Calculated properties

rev-vdW-DF2 gives iPr-dad adsorbed on Al/Co-terminated CoAl(110) (iPr-dad: 1,4-diisopropyl-1,4-diazabutadiene) a shortest bond from adsorbate N to surface Al of 1.98 Å, a shortest bond from adsorbate N to surface Co of 2.05 Å, a shortest bond from adsorbate C to surface Co of 2.00 Å, a longest C-C bond length within the adsorbate of 1.53 Å and a longest C-N bond length within the adsorbate of 1.50 Å.
r2SCAN+rVV10 predicts that SiH3(NEt2) adsorbed on bare α-Al2O3(0001) (not dissociated, surface concentration 0.73E14 cm-2) (remark: partly dissociated, with a bond stretched by over 18%; at best metastable, as a reacted form is lower in r2SCAN+rVV10) has a shortest bond from adsorbate N to surface Al of 1.90 Å, a shortest bond from adsorbate Si to surface O of 1.72 Å, a shortest bond from adsorbate H to surface Al of 1.67 Å, a largest change in Si-H bond length on adsorption of 0.283 Å, a largest change in Si-N bond length on adsorption of 0.237 Å and a largest change in C-N bond length on adsorption of 0.030 Å.